DFT results

Cd4S2SeTe (space group I-42m) | HSE06 hybrid DFT | calculated VBM–CBM gap: 1.56 eV